Simulation summary

At the r2SCAN meta-GGA level, the (100) surface of PaTiTc2 in Fm-3m shows a surface energy of 1.72 J/m^2.

According to r²SCAN+rVV10, the (100) surface of K2InBi in Pbcm has a surface energy of 0.34 J/m^2.

According to r2SCAN meta-GGA, Mo16Ni31Sb in Fmm2 has a rigidity modulus of 94 GPa and an elastic modulus of 251 GPa.

According to r2SCAN meta-GGA, the calcium cadmium oxide CaCdO2 in No. 166 has a rigidity modulus of 60 GPa and an elastic modulus of 156 GPa.